Calculated properties

An F atom (bonded to 2 Hf of the surface) of reacted F2 (split into 2 × F (on Hf)) on monoclinic HfO2(-111) fluorinated to 18.3 F atoms/nm² (adsorption density 0.76 nm⁻²) was studied in r2SCAN+rVV10 (remark: the surface is metastable, as it has a lower form; other products may be lower), where its shortest bond length F-Hf (to the surface) equals 2.11 Å, its longest bond length F-Hf (to the surface) equals 2.14 Å and its height above the adsorbate-free surface's top heavy atom equals -0.8 Å.

Within rev-vdW-DF2, the reaction 3 MoCl5(g) + SiCl4(g) + 19/2 H2(g) → Mo3Si(s) + 19 HCl(g) (remark: this method missed its lab check, putting depositions too far uphill) is found to have an electronic reaction energy of 3.72 eV, a reaction free energy with each gas at 1 bar (200 °C) of -0.07 eV, a reaction free energy with each gas at 1 bar (300 °C) of -0.87 eV and a reaction free energy with each gas at 1 bar (400 °C) of -1.65 eV.

Within PBE0-D3(BJ)//ωB97X-D3(BJ), the gas-phase ion-pair formation e⁻ + SnMe3(OSiH3) → SnMe2(OSiH3)⁺ + CH3⁻ + e⁻ (remark: not checked against measurements) is found to have a thermochemical threshold energy at 0 K of 9.63 eV.

Within scalar-relativistic MP2, a pair of neutral Pd and Cs atoms in vacuum (collision treated classically, repulsive wall only, lowest state found, as a function of relative translational energy) (remark: not checked against measurements) is found to have a momentum-transfer cross section (at 100 eV) of 5.32 Å² and a momentum-transfer cross section (at 300 eV) of 3.56 Å².

Within PBEsol, the band of the Si-O stretch of OH bonded to Si (mixed with the motion of the slab's own bonds; 4 modes per cell) at the reacting site before the step O-H* + Hf(NEtMe)4 → O-Hf(NEtMe)3* + HNEtMe on OH-terminated amorphous SiO2 (4.1 OH nm⁻²) (1.5 nm² supercell) (remark: not checked against measurements; one small patch, and a learned potential made the glass) is found to have an infrared intensity (per cell, field normal to the surface) of 230 km/mol.

the elementary step Zn(C2H5)2* → Zn(C2H5)* + C2H5* on Mo(110) at an Zn precoverage of 14.3 nm⁻² (1.12 nm² surface supercell) was studied in RPBE//rev-vdW-DF2 (remark: the reactant is unbound in this method, so this means little), where its activation barrier from the adsorbed reactant equals 0.12 eV.

Within PBEsol, the (10-12)[1-210] symmetric tilt grain boundary in hcp Ru (remark: not checked against measurements) is found to have a work of separation of 6.12 J/m².

brookite TiO2 with 1 Mg for Ti and 1 O vacancy in 8 formula units (lowest arrangement found, stress-free, space group P1) was studied in HSE06 on r2SCAN+rVV10 geometries (remark: not checked against measurements; the brookite cell's phonons weren't tested), where its calculated band gap equals 4.21 eV.

gaseous RhF2(NH2) (name: amidodifluororhodium) was studied in ωB97M-V without VV10//ωB97X-D3(BJ) (remark: a ground state's spin is unsure), where its dipole moment equals 1.73 D.

A C atom (bonded to 2 H, C and Al; one of 3 alike) of intact adsorbed AlEt3 on amorphous InGaZnO4 surface at a coverage of 6.9 OH per nm² (adsorption density 0.86 nm⁻²) was studied in PBEsol ΔSCF on r2SCAN+rVV10 geometries (remark: not checked against measurements; one small patch, and a learned potential made the glass; the surface is metastable, as it has a lower form; at best metastable, as a reacted form is lower), where its core-level C 1s binding-energy shift (relative to C bonded to 2 H, C and Al in gaseous AlEt3) equals -1.59 eV.

the gas-phase oxidative addition CoCp(CO) + SiH2Cl2 → Co(SiH2Cl)CpCl(CO) was studied in collision-limit rate theory on ωB97M-V//ωB97X-D3(BJ) (remark: this method missed its lab check on rates; no saddle was found, and the real rate may be far lower; needs a change of spin, so may be far slower; may be far slower at low pressure), where its log10 of an upper bound on the rate constant in cm³ molecule⁻¹ s⁻¹ (100 °C, singlet path, high-pressure limit) equals -11.7, its log10 of an upper bound on the rate constant in cm³ molecule⁻¹ s⁻¹ (200 °C, singlet path, high-pressure limit) equals -12.5, its log10 of an upper bound on the rate constant in cm³ molecule⁻¹ s⁻¹ (300 °C, singlet path, high-pressure limit) equals -13.1 and its log10 of an upper bound on the rate constant in cm³ molecule⁻¹ s⁻¹ (400 °C, singlet path, high-pressure limit) equals -13.4.

An O atom (bonded to 3 In and 1 Ga; 2.16 Å from the defect) at interstitial H (charge -1; as H on metal; nearest metals In at 1.8 Å, In at 2.2 Å, Ga at 2.3 Å, In at 2.6 Å and Ga at 3.5 Å) in In-Ga-O in the amorphous phase (In:Ga at. ratio 2:1) was studied in HSE06 on r2SCAN geometries (remark: such values missed their lab check; a learned potential made the glass; usually not the lowest form at this charge), where its quadrupole coupling C_Q of ¹⁷O equals -2.39 MHz.

Within LAK on r2SCAN geometries, an O atom (bonded to 4 In; 2.92 Å from the defect) at an O vacancy (charge 0; the missing O was bonded to 3 In; nearest metals In at 1.4 Å, In at 2.1 Å, In at 2.4 Å, In at 3.3 Å and In at 3.3 Å) in In-Zn-O in the amorphous phase (In:Zn at. ratio 2:1) (remark: such values missed their lab check; a learned potential made the glass) is found to have a quadrupole coupling C_Q of ¹⁷O of 1.93 MHz.

Within r2SCAN, a Ga atom (bonded to 5 O; 3.33 Å from the defect) at an O vacancy holding two H (charge +2; as one H on metal and a hydroxyl; the missing O was bonded to 3 In and 1 Zn; nearest metals In at 2.0 Å, Zn at 2.1 Å, In at 2.3 Å, In at 2.7 Å and Ga at 3.1 Å) in amorphous In-Ga-Zn oxide (In:Ga:Zn = 4:2:3) (remark: such values missed their lab check; a learned potential made the glass) is found to have a quadrupole coupling C_Q of ⁷¹Ga of 11.2 MHz and a field-gradient asymmetry η of 0.65.

the gas-phase reaction AlCl → Al + Cl was studied in a collision-limit estimate on ωB97M(2)//PBE0-D3(BJ) with Lindemann falloff (remark: not checked against measurements), where its log10 of an upper bound on the rate constant in s⁻¹ (300 °C, in 100 Pa of N2) equals -39.1.

Within TASK, Ga on As's site near the interface of pseudomorphic Al0.25Ga0.75As on GaAs(001) (4.9 Å into the Al0.25Ga0.75As from interface 1, at a site bonded to 1 Al + 3 Ga) (remark: one site in one model; one charge is only metastable; not converged with the cell's size; the same calculation in HSE06 missed its lab check) is found to have a transition level above valence band of GaAs (+2/+1) of -0.44 eV.